HSE06 predicts that H interstitial near the Si(001) interface with SiO<sub>2</sub> (7.1 Å into the Si from interface 1, bonded to 2 Si at charge +1, bonded to 1 Si at charge -1) (remark: one site in one model; a metastable level; this method missed its lab check) has an unrelaxed charge transition level (+1 → 0, initial-state geometry) with respect to the valence band top of Si of 1.01 eV, a relaxation energy after the vertical transition from charge +1 to 0 of 0.08 eV, an unrelaxed charge transition level (0 → +1, initial-state geometry) with respect to the valence band top of Si of 0.84 eV, a relaxation energy after the vertical transition from charge 0 to +1 of 0.08 eV and a configuration-coordinate difference ΔQ between the +1 and 0 charge states of 1.1 amu^½ Å.
HSE06 predicts that an O vacancy near the interface of HfO<sub>2</sub>/SiO<sub>2</sub> on the (110) surface of Si (4.8 Å into the amorphous HfO2 from interface 2, the first interface of SiO2 with HfO2, at a site bonded to 3 Hf) (remark: one site in one model; not converged with the cell's size; a lower structure may be missing; this method missed its lab check; includes rebonding) has an unrelaxed charge transition level (+2 → +1, initial-state geometry) with respect to the valence band top of Si of 2.29 eV, a relaxation energy after the vertical transition from charge +2 to +1 of 1.37 eV and a configuration-coordinate difference ΔQ between the +2 and +1 charge states of 34.4 amu^½ Å.